| crystal | symmetry | theory | formation energy [eV/atom] |
|---|---|---|---|
| TiMnNi2Sb2 | I-42d | DFT-PBE | -0.38 |
| Li6Ti2B6F5 | R-3m | DFT-PBE | -1.86 |